r²SCAN predicts that platinum incorporated on the carbon sublattice in 3C-silicon carbide (charge +2) has a separation between the platinum atom and each of its 4 nearest silicon atoms of 2.23 Å and a force constant k of the Pt–Si stretch (4 nearest Si atoms) of 15.5 eV/Å².